Calculated properties

NiTaSi (F-43m) by r2SCAN → ΔEf -0.36 eV atom⁻¹
tantalum diboride (P6_3/mmc) by PBEsol → mass per unit volume 11.64 g cm⁻³, average nearest-neighbour interatomic distance 1.951 angstrom, length of lattice vector a 3.032 angstrom, c-axis length 14.51 angstrom, mean bond length between the Ta site and its 10 nearest neighbours 2.401 angstrom; vs lab value: TaB2 (AlB2 type, P6/mmm): density 12.6 g/cm³ (X-ray)
vanadia (I4/mmm), pressure: 8 GPa by PBE+D2 → calculated VBM–CBM gap 0.00 eV; vs lab value: V2O5 (Pmmn) at ambient pressure: band gap 2.17 eV
WMoSi4 (C2/m), +2% uniaxial strain along [100] by PBEsol → volume 13.5 Å3/atom
Al2BiLaO6 (R32), pressure: 7.5 GPa by LAK → average electron effective mass 0.33 m0
cubic strontium stannate by LDA (remark: doubtful: it includes the strain energy of another functional's geometry) → ΔEf -2.52 eV atom⁻¹
SnSi5C4Ge2 (P3m1), +3% (10-10) biaxial strain by GFN1-xTB (tight binding) → near-Fermi-level density of states (DOS, window half-width ≈ 0.4 eV) 0.137 states/eV per atom, E_strain 20.75 meV per atom, average in-plane stress (σxx + σyy)/2 (tensile > 0) 6.741 GPa
HfO2 (P42/nmc), +1% biaxial strain in the (110) plane by GW (G0W0 from PBE) → calculated VBM–CBM gap 6.33 eV; vs lab value: unstrained HfO2 (monoclinic, P21/c): band gap 6.0 eV (approximate)